Computed values

TaWMo [P3m1] by DFT (r2SCAN) -> computed VBM–CBM gap 0.00 eV
Ni₇Ge₂Si [I4/mmm] by DFT (r2SCAN) -> computed VBM–CBM gap 0.00 eV